First-principles data

Calculations on a random substitutional alloy of Zn2VPO7 (C2/m, monoclinic) with DFT (r2SCAN) yield a formation energy per atom of -2.21 eV atom⁻¹.